[r2SCAN+rVV10] HgTiTeO6 [P312]: net moment = 0.0 μB per atom
[r2SCAN+rVV10] PbMo3S6 [P-6m2]: net moment = 0.0 μB per atom
[HSE06 hybrid DFT] ScHfTaO6 [Pbcn]: net moment = 0.0 μB per atom
[r2SCAN meta-GGA] Mg2Ag3Ga [Cmmm]: net moment = 0.0 μB per atom
[r2SCAN+U] K3WO5 [P4/nmm]: net moment = 0.0 μB per atom
[r2SCAN meta-GGA] Ca2Ta4C5 [P-3m1]: net moment = 0.0 μB per atom
[r2SCAN+U+rVV10] FeAs2O4 [P42/mbc]: net moment = 0.0 μB per atom
[r2SCAN meta-GGA] MgHf8N8Cl8 [R-3]: net moment = 0.0 μB per atom
[r2SCAN meta-GGA] Mn2Cu2Sn3 [Pnma] (remark: the magnetic order is undecided): net moment = 0.5 μB per atom
[r2SCAN meta-GGA] BaSc2Zr3C5 [C2/m]: net moment = 0.0 μB per atom
[r2SCAN meta-GGA] LiCuZnGeO4 [Pc]: net moment = 0.0 μB per atom
[r2SCAN+U] LiY7Ni7TiF40 [P1] (remark: the magnetic order is undecided): net moment = 0.0 μB per atom
[r2SCAN+rVV10] C4H2BN [R3m]: net moment = 0.0 μB per atom
[r2SCAN+rVV10] La2Ce2O7 (lanthanum cerate) [Fd-3m]: net moment = 0.0 μB per atom
[r2SCAN meta-GGA] Bi9VO16 [P4/n]: net moment = 0.0 μB per atom
[r2SCAN+rVV10] LaAgOS [P4/nmm]: net moment = 0.0 μB per atom